First-principles data

formula	symmetry	system	method	remark	result
C12H6N2O2S2	P21/c	at 6 GPa	rVV10	-	hole effective mass mh* harmonically averaged over directions 1.539 m_e
BaSrPb2Se4	P2/m	-	DFT-r2SCAN	-	hole effective mass mh* harmonically averaged over directions 0.372 m_e; G_VRH 25.89 GPa; VRH Young's modulus 65.43 GPa; isotropic Poisson ratio (VRH) 0.264; polycrystalline P-wave velocity 3.594 km/s
rhombohedral yttrium tungsten sulfide (Y6WS12)	#148	-1.6% (0001) biaxial strain	TASK	-	hole effective mass mh* harmonically averaged over directions 0.693 m_e
PbZnTe2	I-42d	-	r2SCAN+rVV10	-	hole effective mass mh* harmonically averaged over directions 0.566 m_e
monoclinic Mg6S5Se	#12	-	GLLB-SC	-	hole effective mass mh* harmonically averaged over directions 0.559 m_e
orthorhombic tantalum vanadium nitride (Ta3V3N10)	#38	-0.5% (001) biaxial strain	DFT-PBEsol	-	hole effective mass mh* harmonically averaged over directions 0.347 m_e; strain energy per atom 0.696 meV per atom; half-trace of the in-plane stress tensor (compression negative) -1.741 GPa
orthorhombic lithium zirconium tin oxide (Li8ZrSnO8)	#38	-	mBJ	doubtful	hole effective mass mh* harmonically averaged over directions 6.438 m_e
monoclinic Rb2ScSbSe4	#10	-	vdW-DF-cx	doubtful	hole effective mass mh* harmonically averaged over directions 0.482 m_e
monoclinic C2H6Mg	#14	at the lattice parameters of C2H6Zn	AM05	-	hole effective mass mh* harmonically averaged over directions 1.850 m_e
orthorhombic potassium barium bismuth oxide (KBa2BiO5)	#71	-0.5% (010) biaxial strain	DFT (LDA)	doubtful	hole effective mass mh* harmonically averaged over directions 1.720 m_e
orthorhombic Ga4AlP2As3	#44	-1.2% (010) biaxial strain	DFT-PBEsol	-	hole effective mass mh* harmonically averaged over directions 0.174 m_e; median optical transition energy 4.206 eV; strain energy per atom 3.411 meV per atom; half-trace of the in-plane stress tensor (compression negative) -2.008 GPa
tetragonal lutetium bismuth oxide (LuBiO4)	#141	-	MS-PBEl	-	hole effective mass mh* harmonically averaged over directions 1.265 m_e